Within PBEsol, Rh2NiCu5 (space group C2/m) is found to have a mean distance from the Rh site to its 14 nearest neighbours of 2.674 Å.